Calculated properties

Calculations on CoSbS in #61 (temperature: 900, carriers: electrons, doping: 19) with r2SCAN yield an AMSET electron mobility along the second-best axis at 900 K of 9 cm² V⁻¹ s⁻¹, a polar optical phonon (POP) fraction of intrinsic electron scattering at 900 K of 86 %, a polar optical phonon scattering rate of electrons in the pure crystal at 900 K of 72.6 per ps, an AMSET-calculated mobility at 900 K for an electron concentration of 10¹⁹ cm⁻³ of 9 cm² V⁻¹ s⁻¹, an electrical conductivity at an electron concentration of 10¹⁹ cm⁻³ and 900 K (AMSET) of 15 S/cm and an AMSET-calculated best-axis power factor (PF) at 900 K, maximized over electron concentration of 50.0 μW/(cm K²).
Calculations on 2H-WTe2 in P63/mmc (temperature: 900, carriers: electrons, doping: 19) with r2SCAN yield an AMSET electron mobility along the second-best axis at 900 K of 129 cm² V⁻¹ s⁻¹, a polar optical phonon (POP) fraction of intrinsic electron scattering at 900 K of 66 %, a polar optical phonon scattering rate of electrons in the pure crystal at 900 K of 16.8 per ps, an AMSET-calculated mobility at 900 K for an electron concentration of 10¹⁹ cm⁻³ of 62 cm² V⁻¹ s⁻¹, an electrical conductivity at an electron concentration of 10¹⁹ cm⁻³ and 900 K (AMSET) of 99 S/cm and an AMSET-calculated best-axis power factor (PF) at 900 K, maximized over electron concentration of 145.8 μW/(cm K²).